Calculated properties

We ran ωB97X-D3(BJ) on the gas-phase protolysis ScBr3 + CH3SH → Sc(CH3S)Br2 + HBr and found that its newly formed Sc–S bond distance in product 1 is 2.33 angstrom, its Sc–S Mayer bond order in the first product (new bond) is 1.13, its Hirshfeld charge of Sc in the first product is 0.52 e, its r_H–Br (new bond in product 2) is 1.42 angstrom and its Mayer bond order (MBO) of the newly formed H–Br bond in the second product is 0.99.